DFT results

At the BEEF-vdW on rev-vdW-DF2 geometries level, an ordered monolayer of the sulfonic acid C8H18O3S (R-SO3H → RSO3* + ½ H2, R = octyl) on bare Co(0001) substrate (3.81 molecules per nm², 1 per cell) (remark: not checked against measurements; uncertain by about 0.2 μB) shows a Δμ_spin of the ferromagnetic slab (coated − uncoated) of 0.1 μB per molecule.